| formula | space group | case | functional | remark | result |
|---|---|---|---|---|---|
| monoclinic zirconium dioxide | - | interstitial Zn (Zn_{i}), at the energy minimum of the migration path | HSE06 hybrid DFT | a rival form or path lies close; not checked against measurements | relaxation volume for q = +2, EF at the VBM 7.6 Å³; relaxation volume for q = +2, EF at the CBM 6.5 Å³ |
| Si (silicon) | - | In–vacancy pair (In_{Si}–V_{Si}), ground-state configuration in each charge state | HSE06 hybrid DFT | the spin is unsure | relaxation volume for q = -1, EF at the VBM -11.9 Å³; relaxation volume for q = -1, EF at the CBM -9.0 Å³; linear strain dependence of the formation energy under in-plane biaxial tension on (001), defect charge -1, Fermi level pinned at the valence band edge 91 meV/%; strain sensitivity of the defect formation energy under [110] uniaxial tensile stress, signed minimum over orientations (q = -1, Fermi level at VBM) -19 meV/%; upper limit over orientations of the formation energy vs. tensile strain slope, uniaxial stress along [110], charge -1, Fermi energy at the valence band edge 104 meV/% |
| FeSi-type cobalt monosilicide | - | Sn-for-Si substitution (Sn_{Si}) | RPBE | not checked against measurements | V_rel 10.7 Å³; dE_f/dε for biaxial strain in the (001) plane, tension positive -167 meV/%; strain derivative of the defect formation energy under uniaxial tension along [100] -60 meV/% |
| Al3Ni5 | Cmmm | Ni antisite on the Al site (Ni_{Al}), the 2b Al site, with the a axis shorter than b | r2SCAN meta-GGA | - | Ω_rel (supercell size: 192 sites) -3.7 Å³; separation between the defect atom and its nearest Ni neighbour 2.40 angstrom; Q_Bader(Ni), defect atom -0.35 e |
| bixbyite indium(III) oxide | Ia-3 | Rh-for-In substitution (Rh_{In}), ground-state configuration in each charge state | DD-r2SCAN | not checked against measurements | Ω_rel at q = 0 -6.3 Å³; slope of the defect formation energy versus biaxial strain in the (001) plane (tensile positive) for charge state 0 72 meV/%; rate of change of the formation energy with uniaxial-stress tensile strain along [110], q = 0, lowest value over orientations 23 meV/%; dE_f/dε for uniaxial stress ∥ [110] (ε > 0 in tension, q = 0, max. over orientations) 27 meV/% |
| zinc blende SiGe | F-43m | defect pair of interstitial F and interstitial O (F_{i}–O_{i}), ordered phase of the alloy, minimum-energy defect configuration at each q | HSE06 hybrid DFT | not checked against measurements | relaxation volume for q = +1, EF at the VBM 23.4 Å³; relaxation volume for q = +1, EF at the CBM 20.6 Å³; biaxial strain coefficient of the defect formation energy ((001) plane, tensile positive), lowest value over all orientations, charge state +1, Fermi energy at the valence-band edge -168 meV/%; maximum dE_f/dε over defect orientations for biaxial tensile strain in the (001) plane, q = +1, EF at the VBM -146 meV/%; strain sensitivity of the defect formation energy under [110] uniaxial tensile stress, signed minimum over orientations (q = +1, Fermi level at VBM) -120 meV/%; upper limit over orientations of the formation energy vs. tensile strain slope, uniaxial stress along [110], charge +1, Fermi energy at the valence band edge -21 meV/% |
| HfZrO4 (HZO) | Pc | defect pair of an Al-for-Hf substitution and a C-for-O substitution (Al_{Hf}–C_{O}), ordered phase of the alloy, minimum-energy defect configuration at each q | HSE06 hybrid DFT | not checked against measurements | relaxation volume for q = +3, EF at the VBM 4.9 Å³; relaxation volume for q = +3, EF at the CBM 10.1 Å³; linear strain dependence of the formation energy under in-plane biaxial tension on (001), defect charge +3, Fermi level pinned at the valence band edge -130 meV/%; first derivative of the defect formation energy with respect to tensile strain, [100] uniaxial stress, q = +3, Fermi level pinned at the top of the valence band -79 meV/% |
| wurtzite BeO | P63mc | vacancy of O, in its lowest form at each charge | HSE06 hybrid DFT | not checked against measurements | Ω_rel at q = 0 -1.9 Å³; slope of the defect formation energy versus biaxial strain in the (001) plane (tensile positive) for charge state 0 40 meV/%; dE_f/dε (uniaxial stress ∥ [100], tensile ε > 0, q = 0) 15 meV/% |
| TaC (tantalum monocarbide) | Fm-3m | F diffusing interstitially, at the highest saddle point of the 3D migration path, F with 1 C and 3 Ta neighbors and host C off-site, while at the energy minimum F displaces one C and sits on its site | r2SCAN meta-GGA | rough, from a coarse k-mesh | V_rel 13.5 Å³ |
| Ru2Si | Pnma | native Ru interstitial (Ru_{i}), after kicking one silicon atom out of its site | r2SCAN meta-GGA | may depend on the cell's size | Ω_rel (supercell size: 192 sites) 20.9 Å³; separation between the defect atom and its nearest Si neighbour 2.44 angstrom; Q_Bader(Ru), defect atom 0.01 e |
| TiSi (titanium monosilicide) | Pnma | Al-for-Ti substitution (Al_{Ti}) | r2SCAN meta-GGA | - | Ω_rel (supercell size: 192 sites) 0.9 Å³; separation between the defect atom and its nearest Si neighbour 2.50 angstrom; displacement of the Al defect atom from its site center 0.14 angstrom; Q_Bader(Al), defect atom 1.91 e |
| α-aluminum oxide | - | interstitial Pd (Pd_{i}), at the energy minimum of the migration path | r2SCAN meta-GGA | not checked against measurements | Ω_rel at q = 0 18.9 Å³ |